Formula & System & Functional & Remark & Mean tilt angle θ of the tails relative to the surface normal [degrees] \\
\hline
bare W(110) surface & ordered monolayer of the thiol C11H24S (R-SH → RS* + ½ H2, R = undecyl), areal density 4.04 nm⁻², 2-molecule supercell & rev-vdW-DF2 & this kind of calculation missed its lab check; such tilts were far too large & 43.5 \\
adsorbate-free monoclinic HfO$_{2}$(-111) surface & ordered monolayer of the carboxylic acid C12H22O2 (R-COOH → RCOO* + H*, R = undec-10-enyl, H* on a surface anion), areal density 4.58 nm⁻², 2-molecule supercell & rev-vdW-DF2 & this kind of calculation missed its lab check; such tilts were far too large & 43 \\
bare Cu(100) surface & ordered monolayer of the alkyne C6H10 (R-C≡CH → RCC* + ½ H2, R = butyl), areal density 4.51 nm⁻², 2-molecule supercell & rev-vdW-DF2 & this kind of calculation missed its lab check; such tilts were far too large & 37.5 \\
hydroxylated (0001) surface of α-Al$_{2}$O$_{3}$ with a bridging OH coverage of 15.3 per nm² & ordered monolayer of the silanetriol C8H20O3Si (O-H* + R-Si(OH)3 → O-Si(OH)2R* + H2O, R = octyl), areal density 3.41 nm⁻², 2-molecule supercell & rev-vdW-DF2 & this kind of calculation missed its lab check; such tilts were far too large; the silanes aren't cross-linked & 47 \\
bare anatase TiO2(101) & ordered monolayer of the thiol C18H38S (R-SH → RS* + H*, R = octadecyl, H* on a surface anion), 5.17 molecules per nm², 2 per cell & rev-vdW-DF2 & this kind of calculation missed its lab check; such tilts were far too large; not every molecule is bonded to the surface; protons moved, so the layer isn't quite the equation's product & 27 \\
adsorbate-free monoclinic ZrO$_{2}$(-111) surface & ordered monolayer of the phosphonic acid C18H39O3P (R-PO(OH)2 → RPO3H* + H*, R = octadecyl, H* on a surface anion), areal density 4.51 nm⁻², 2-molecule supercell & rev-vdW-DF2 & this kind of calculation missed its lab check; such tilts were far too large; a proton has passed between the heads, so the equation gives their average form & 40 \\
bare Ru(0001) surface & ordered monolayer of the carboxylic acid C7H6O2 (R-COOH → RCOO* + ½ H2, R = phenyl), areal density 4.54 nm⁻², 2-molecule supercell & rev-vdW-DF2 & this kind of calculation missed its lab check; such tilts were far too large & 8.5 \\
pristine Cu$_{2}$O(111) & ordered monolayer of the alcohol C4H10O (R-OH → RO* + H*, R = butyl, H* on a surface anion), areal density 4.84 nm⁻², 3-molecule supercell & rev-vdW-DF2 & this kind of calculation missed its lab check; such tilts were far too large; a non-stoichiometric surface may be more stable; not every molecule is bonded to the surface; protons moved, so the layer isn't quite the equation's product; includes a rearrangement of the surface & 34.3 \\
bare Ag(111) surface & ordered monolayer of the carboxylic acid C5H10O2 (R-COOH → RCOO* + ½ H2, R = butyl), areal density 5.56 nm⁻², 2-molecule supercell & rev-vdW-DF2 & this kind of calculation missed its lab check; such tilts were far too large & 34 \\
bare Co(0001) & ordered monolayer of the thiol C4H10S (R-SH → RS* + ½ H2, R = butyl), 5.44 molecules per nm², 2 per cell & rev-vdW-DF2 & this kind of calculation missed its lab check; such tilts were far too large & 22.5 \\
bare Mo(110) surface & ordered monolayer of the alcohol C12H26O (R-OH → RO* + ½ H2, R = dodecyl), areal density 4.09 nm⁻², 2-molecule supercell & rev-vdW-DF2 & this kind of calculation missed its lab check; such tilts were far too large & 44 \\
pristine TiN(100) & ordered monolayer of the phosphonic acid C8H19O3P (R-PO(OH)2 → RPO3* + H2, R = octyl), areal density 4.48 nm⁻², 2-molecule supercell & rev-vdW-DF2 & this kind of calculation missed its lab check; such tilts were far too large & 39.5 \\